DFT results

With HSE06, we obtain for a Mg atom occupying a Si lattice site adjacent to a P atom occupying a Si lattice site in 4H-carborundum (4H polytype, charge 0, spin 1/2, on the quasi-cubic site of Si and the quasi-cubic site of Si, about C1 symmetry, nucleus: C with 4 Si at 1.88 to 1.90 Å, 2.87 Å from the atom with the most spin) a smallest-magnitude principal value of the ¹³C hyperfine tensor of 9.50 MHz, a middle principal component of the carbon-13 HFC tensor (ordered by magnitude) of 9.63 MHz, an A(¹³C) principal value (largest in magnitude) of 28.6 MHz and a core contribution to A_iso(¹³C) of -6.74 MHz.